Simulation summary

crystal; space group; functional; result
BaAl2Sb2O7; R32, #155; diffusion Monte Carlo on cohesion (with LDA's fixed nodes); atomisation energy per atom calculated with diffusion QMC 5.41 eV per atom
Pd3As2S6; R3, #146; rev-vdW-DF2; volume 21 A^3/atom
ZrB4; P4/mbm, #127; r2SCAN; net spin moment 0.0 μ_B/atom
CsYMo2O8; Pccm; r2SCAN+rVV10; volume 16 A^3/atom
gamma-MnO(OH); P21/c; r2SCAN+U; "degree of spin polarisation of a current flowing in the best direction 0.00 %; maximum altermagnetic spin splitting 0.00 eV; average AM spin splitting 0.000 eV; stabilization energy of the best altermagnetic state over the best non-altermagnetic state -43.3 meV per magnetic atom"
TiCO3; P21; r2SCAN+U+rVV10; volume 11 A^3/atom
SrW4Ge; Amm2, #38; r2SCAN; net spin moment 0.0 μ_B/atom
Y2Zr2O7; Cm, #8; HSE06; "calculated smallest direct band-gap energy Eg,dir 5.37 eV; calculated electronic band gap Eg with SOC included 5.20 eV"